Compound, Space group, System, Functional, Remark, Result
rupture of the Si–N linkage of Si(NH2)(OH)2–NHSiH3 (a molecular model of silicon nitride) on reaction with the F⁻ ion in water, -, "3 further explicit waters, etchant at 1 mol/L, associative path", ωB97M-V/C-PCM//B3LYP-D4, this method missed its lab check, "ΔG(INT3, adduct) vs. separated reactants at 25 °C 44.8 kJ/mol; Gibbs free energy of the product complex relative to the separated reactants at 25 °C 3.3 kJ/mol"
clean (100)-oriented tungsten surface, -, "one impact of a neutral 8 eV He atom, incident along the normal, on a line that passes 1.18 Å from W at the top and 1.79 Å from W at the top, slab at 0 K, at the moment of the greatest force on the projectile", RPBE on r2SCAN geometries, "not checked against measurements; one trajectory, not a mean", system potential energy measured from that of the unperturbed target and the free projectile 5.22 eV
Co, "Fm-3m, No. 225", -, RPBE on rescaled PBEsol geometries, -, bulk electronic density of states at EF 1.24 states/(eV atom)
the gas-phase dissociative electron attachment e⁻ + GaMe2(NiPr2) → GaMe2⁻ + NiPr2, -, -, ωB97M-V//ωB97X-D3(BJ), not checked against measurements, thermodynamic energy threshold E_thr at 0 K 2.37 eV